Calculated properties

[r2SCAN meta-GGA] Ti diffusion along the Σ13 (31-40)[0001] symmetric tilt grain boundary in hcp Ru (remark: this method missed its lab check): activation enthalpy of diffusion in the [0001] direction, including any defect formation enthalpy = 3.13 eV, activation enthalpy of diffusion in the [5-720] direction, including any defect formation enthalpy = 3.28 eV
[r2SCAN meta-GGA] Ge diffusion along the coincidence interface of Ru(0001) with Ti-terminated TiN(111), matched at 16:13 surface cells, rotated by 13.9°, TiN strained by 0.3% and 0.3% (remark: this method missed its lab check; an idealized interface): activation enthalpy of diffusion in the [2-1-10] direction, including any defect formation enthalpy = 3.59 eV, activation enthalpy of diffusion in the [01-10] direction, including any defect formation enthalpy = 3.59 eV, minimum activation energy over directions, referenced to bulk diffusion = -0.86 eV, difference between grain-boundary and bulk activation energies plus segregation energy (lowest-barrier direction) = -1.55 eV
[RPBE] Si diffusion along the Σ9 (221)[1-10] symmetric tilt grain boundary in fcc Rh (remark: the same calculation in r2SCAN missed its lab check): activation enthalpy of diffusion in the [1-10] direction, including any defect formation enthalpy = 0.76 eV, activation enthalpy of diffusion in the [11-4] direction, including any defect formation enthalpy = 2.40 eV, minimum activation energy over directions, referenced to bulk diffusion = -1.85 eV, difference between grain-boundary and bulk activation energies plus segregation energy (lowest-barrier direction) = -2.40 eV
[DFT (PBEsol)] bulk diffusion of B in Cu (remark: the same calculation in r2SCAN missed its lab check): overall diffusion activation energy (migration plus any defect formation) = 0.98 eV
[DFT (PBEsol)] O diffusion along the coincidence interface of Cu(111) with N-terminated wurtzite AlN(000-1), matched at 13:9 surface cells, rotated by 13.9°, AlN strained by -2.2% and -2.2% (remark: the same calculation in r2SCAN missed its lab check; an idealized interface; some host atoms leave their sites in the lowest form; the cell's two interfaces act on each other across the thin layer): activation enthalpy of diffusion in the [-101] direction, including any defect formation enthalpy = 0.41 eV, activation enthalpy of diffusion in the [1-21] direction, including any defect formation enthalpy = 0.41 eV, minimum activation energy over directions, referenced to bulk diffusion = -0.16 eV, difference between grain-boundary and bulk activation energies plus segregation energy (lowest-barrier direction) = -1.22 eV
[r2SCAN meta-GGA] Si diffusion along the Σ7 (321)[-111] symmetric tilt grain boundary in bcc W (remark: this method missed its lab check): activation enthalpy of diffusion in the [-111] direction, including any defect formation enthalpy = 0.82 eV, activation enthalpy of diffusion in the [1-45] direction, including any defect formation enthalpy = 4.74 eV, minimum activation energy over directions, referenced to bulk diffusion = -4.44 eV, difference between grain-boundary and bulk activation energies plus segregation energy (lowest-barrier direction) = -5.74 eV
[DFT (PBEsol)] interfacial diffusion of Ag at the Cu(111)/TaN(0001) coincidence interface with Ta-terminated WC-type TaN, matched at 4:3 surface cells, rotated by 30°, TaN strained by -0.6% and -0.6% (remark: the same calculation in r2SCAN missed its lab check; an idealized interface): activation enthalpy of diffusion in the [-101] direction, including any defect formation enthalpy = 1.22 eV, activation enthalpy of diffusion in the [1-21] direction, including any defect formation enthalpy = 1.22 eV, minimum activation energy over directions, referenced to bulk diffusion = -0.70 eV, difference between grain-boundary and bulk activation energies plus segregation energy (lowest-barrier direction) = -0.73 eV
[RPBE] H diffusion in bulk Mo (remark: the same calculation in r2SCAN missed its lab check): overall diffusion activation energy (migration plus any defect formation) = 0.16 eV
[r2SCAN meta-GGA] Ir self-diffusion along the Σ5 (210)[001] symmetric tilt boundary in fcc Ir (remark: this method missed its lab check): activation enthalpy of diffusion in the [001] direction, including any defect formation enthalpy = 2.66 eV, activation enthalpy of diffusion in the [1-20] direction, including any defect formation enthalpy = 2.93 eV, minimum activation energy over directions, referenced to bulk diffusion = -1.67 eV
[DFT (PBEsol)] Ti diffusion along the coincidence interface of Mo(110) with Ti-terminated TiN(111), matched at 14:13 surface cells, rotated by 0.8°, TiN strained by 0.2% and -2.7% (remark: the same calculation in r2SCAN missed its lab check; an idealized interface): activation enthalpy of diffusion in the [-111] direction, including any defect formation enthalpy = 4.26 eV, activation enthalpy of diffusion in the [1-12] direction, including any defect formation enthalpy = 4.26 eV, minimum activation energy over directions, referenced to bulk diffusion = -0.13 eV, difference between grain-boundary and bulk activation energies plus segregation energy (lowest-barrier direction) = 0.01 eV
[r2SCAN meta-GGA] C diffusion along the Σ5 (210)[001] symmetric tilt grain boundary in fcc Au (remark: this method missed its lab check): activation enthalpy of diffusion in the [001] direction, including any defect formation enthalpy = 0.37 eV, activation enthalpy of diffusion in the [1-20] direction, including any defect formation enthalpy = 0.42 eV, minimum activation energy over directions, referenced to bulk diffusion = -0.16 eV, difference between grain-boundary and bulk activation energies plus segregation energy (lowest-barrier direction) = -0.84 eV
[r2SCAN meta-GGA] bulk diffusion of Si in Al (remark: this method missed its lab check): overall diffusion activation energy (migration plus any defect formation) = 1.35 eV
[DFT (PBEsol)] O diffusion in bulk hcp Ti (remark: the same calculation in r2SCAN missed its lab check): overall diffusion activation energy (migration plus any defect formation) = 2.20 eV
[r2SCAN meta-GGA] N diffusion along the coincidence interface of Ir(111) with N-terminated wurtzite AlN(000-1), matched at 4:3 surface cells, rotated by 30°, AlN strained by 1% and 1% (remark: this method missed its lab check; an idealized interface): activation enthalpy of diffusion in the [-101] direction, including any defect formation enthalpy = 0.95 eV, activation enthalpy of diffusion in the [1-21] direction, including any defect formation enthalpy = 0.95 eV, minimum activation energy over directions, referenced to bulk diffusion = -1.31 eV, difference between grain-boundary and bulk activation energies plus segregation energy (lowest-barrier direction) = -3.05 eV
[RPBE+D4] O diffusion along the coincidence interface of Cu(111) with two sheets of graphene, matched at 12:13 surface cells, rotated by 16.1°, graphene strained by -1.5% and -1.5% (remark: the same calculation in r2SCAN missed its lab check; an idealized interface): activation enthalpy of diffusion in the [-101] direction, including any defect formation enthalpy = 0.37 eV, activation enthalpy of diffusion in the [1-21] direction, including any defect formation enthalpy = 0.37 eV, minimum activation energy over directions, referenced to bulk diffusion = -0.21 eV, difference between grain-boundary and bulk activation energies plus segregation energy (lowest-barrier direction) = -2.15 eV
[DFT (PBEsol)] O diffusion along the coincidence interface of Rh(111) with N-terminated wurtzite AlN(000-1), matched at 4:3 surface cells, rotated by 30°, AlN strained by -0.1% and -0.1% (remark: the same calculation in r2SCAN missed its lab check; an idealized interface; metastable, as the host can rebuild around the defect): activation enthalpy of diffusion in the [-101] direction, including any defect formation enthalpy = 1.77 eV, activation enthalpy of diffusion in the [1-21] direction, including any defect formation enthalpy = 1.77 eV, minimum activation energy over directions, referenced to bulk diffusion = 0.28 eV, difference between grain-boundary and bulk activation energies plus segregation energy (lowest-barrier direction) = -1.09 eV
[RPBE] F diffusion along the coincidence interface of Rh(111) with Ti-terminated TiN(111), matched at 16:13 surface cells, rotated by 13.9°, TiN strained by -0.4% and -0.4% (remark: the same calculation in r2SCAN missed its lab check; an idealized interface): activation enthalpy of diffusion in the [-101] direction, including any defect formation enthalpy = 1.69 eV, activation enthalpy of diffusion in the [1-21] direction, including any defect formation enthalpy = 1.69 eV, minimum activation energy over directions, referenced to bulk diffusion = -0.64 eV, difference between grain-boundary and bulk activation energies plus segregation energy (lowest-barrier direction) = -2.67 eV
[RPBE] Cl diffusion along the coincidence interface of Ru(0001) with Si-terminated 3C-SiC(111), matched at 4:3 surface cells, rotated by 30°, SiC strained by 1.4% and 1.4% (remark: the same calculation in r2SCAN missed its lab check; an idealized interface): activation enthalpy of diffusion in the [2-1-10] direction, including any defect formation enthalpy = 2.95 eV, activation enthalpy of diffusion in the [01-10] direction, including any defect formation enthalpy = 2.95 eV, minimum activation energy over directions, referenced to bulk diffusion = -0.87 eV, difference between grain-boundary and bulk activation energies plus segregation energy (lowest-barrier direction) = -2.70 eV
[RPBE] O diffusion along the coincidence interface of Cu(111) with Al-terminated α-Al2O3(0001), matched at 13:4 surface cells, rotated by 13.9°, Al2O3 strained by -4.2% and -4.2% (remark: the same calculation in r2SCAN missed its lab check; an idealized interface; the cell's two interfaces act on each other across the thin layer): activation enthalpy of diffusion in the [-101] direction, including any defect formation enthalpy = 1.91 eV, activation enthalpy of diffusion in the [1-21] direction, including any defect formation enthalpy = 1.91 eV, minimum activation energy over directions, referenced to bulk diffusion = 1.44 eV, difference between grain-boundary and bulk activation energies plus segregation energy (lowest-barrier direction) = -1.33 eV
[DFT (PBEsol)] diffusion of S in the plane of the coincidence interface of Ir(111) with Si-terminated 3C-SiC(111), matched at 4:3 surface cells, rotated by 30°, SiC strained by 1.9% and 1.9% (remark: the same calculation in r2SCAN missed its lab check; an idealized interface): activation enthalpy of diffusion in the [-101] direction, including any defect formation enthalpy = 3.08 eV, activation enthalpy of diffusion in the [1-21] direction, including any defect formation enthalpy = 3.08 eV, minimum activation energy over directions, referenced to bulk diffusion = 0.06 eV, difference between grain-boundary and bulk activation energies plus segregation energy (lowest-barrier direction) = -0.96 eV
[r2SCAN meta-GGA] F diffusion along the coincidence interface of Rh(111) with bcc Ta(110), matched at 6:5 surface cells, rotated by 19.5°, Ta strained by -0.4% and -2.4% (remark: this method missed its lab check; an idealized interface; the defect probably lies lower away from the interface): activation enthalpy of diffusion in the [-101] direction, including any defect formation enthalpy = 0.60 eV
[DFT (PBEsol)] Re diffusion along the coincidence interface of Ir(111) with Ti-terminated TiN(111), matched at 16:13 surface cells, rotated by 13.9°, TiN strained by 0.8% and 0.8% (remark: the same calculation in r2SCAN missed its lab check; an idealized interface; metastable, as the host can rebuild around the defect; not relaxed in its magnetic state): activation enthalpy of diffusion in the [-101] direction, including any defect formation enthalpy = 5.01 eV, activation enthalpy of diffusion in the [1-21] direction, including any defect formation enthalpy = 5.01 eV, minimum activation energy over directions, referenced to bulk diffusion = -0.44 eV, difference between grain-boundary and bulk activation energies plus segregation energy (lowest-barrier direction) = -0.30 eV
[r2SCAN meta-GGA] O diffusion along the Mo(110)/Ru(0001) coincidence interface, matched at 15:16 surface cells, rotated by 24.7°, Ru strained by 3% and 0.9% (remark: this method missed its lab check; an idealized interface): activation enthalpy of diffusion in the [-111] direction, including any defect formation enthalpy = 0.84 eV, activation enthalpy of diffusion in the [1-12] direction, including any defect formation enthalpy = 0.84 eV
[r2SCAN meta-GGA] diffusion of P in the plane of the coincidence interface of Cu(111) with Si-terminated 3C-SiC(111), matched at 13:9 surface cells, rotated by 13.9°, SiC strained by -1.4% and -1.4% (remark: this method missed its lab check; an idealized interface): activation enthalpy of diffusion in the [-101] direction, including any defect formation enthalpy = 2.26 eV, activation enthalpy of diffusion in the [1-21] direction, including any defect formation enthalpy = 2.26 eV